Simulation summary

formula	symmetry	case	theory	remark	result
GaN(0001), with three F for every four top Ga atoms, after adsorbing 7.6 HF per nm²	-	removal of one surface atom as GaF3(g), 1.05 nm² cell	rev-vdW-DF2//r2SCAN+rVV10	not checked against measurements; a rebuilt layer, which a real surface needn't reach; an upper bound; the polar slab has an unscreened field	ΔE_rem (minimum over sites found, any ligands supplied by the surface) 2.05 eV
amorphous mixed oxide of indium, gallium and zinc in the atomic proportions 5:1:6	-	O atom (bonded to 3 In; 3.27 Å from the defect) at interstitial H (charge +1; as a hydroxyl; nearest metals Zn at 2.4 Å, Zn at 2.4 Å, In at 2.6 Å, Ga at 2.7 Å and In at 2.9 Å)	LAK on r2SCAN geometries	such values missed their lab check; a learned potential made the glass	NQCC C_Q for ¹⁷O 4.45 MHz
reaction NH* → H* + N* on Al/Ni-terminated NiAl(110) precovered with 7.5 Al(CH3) per nm²	-	0.94 nm² cell	rev-vdW-DF2	not checked against measurements; an adsorbed state may be short-lived	ΔE of reaction with adsorbates at infinite separation 0.79 eV
ion-pair production in the gas phase (e + Mn(CF3)(CO)4 → Mn(CO)4⁺ + CF3⁻ + e)	-	-	ωB97M-V//ωB97X-D3(BJ)	not checked against measurements; far from the other functionals; a ground state's spin is unsure	thermodynamic threshold energy at 0 K 7.63 eV
a-In-Ga-O (cation ratio In:Ga = 2:1)	-	O atom (bonded to 1 In and 2 Ga at 1.84 to 2.26 Å), defect-free, quenched sample 5	LAK on r2SCAN geometries	such values missed their lab check; a learned potential made the glass	NQCC C_Q for ¹⁷O 3.91 MHz
hydroxylated m-HfO2(-111) slab carrying 2.3 terminal OH, 2.3 bridging OH and 2.3 H2O per square nanometre	-	reaction O-H* + Hf(NMe2)4 → O-Hf(NMe2)3* + HNMe2 (first ligand exchange), 1.31 nm² cell	r2SCAN+rVV10	this method missed its lab check on barriers; a barrierless path may exist; the path ends above the lowest product, and the step's own rise may be far lower	overall E_a (max. rise from any state to a later state, incl. desorption) 0.58 eV
hafnium nitride	Fm-3m, no. 225	freestanding [111]-oriented nanowire, 0.61 nm in diameter,, 20 atoms per repeat, as Hf10N10, 300 K, current along the wire	PBEsol on rescaled r2SCAN geometries	not checked against measurements; partly reconstructed from the ideal cut; gapped, so only thermal carriers conduct and the value is very unsure; another spin state competes	Sharvin conductance 0.0201 G₀; Sharvin conductance per unit cross section G_Sh/A 0.0054 ×10¹⁵ S/m²; bulk-normalized ballistic conductance per area 0.0044; σ/σ_bulk (same constant τ) 0.0003
ruthenium aluminide	Pm-3m, no. 221	P on Al's site near Al on Ru's site	DFT-r2SCAN	not checked against measurements; may not be converged with the cell's size	formation energy relative to that of P on Ru's site -1.38 eV